Computed values

Q: What does PET-OMAD-S (machine-learned potential) give for Cd6Zn2S3Se5 (R3m, No. 160)?
A: The volume per atom is 20.3 Å3/atom.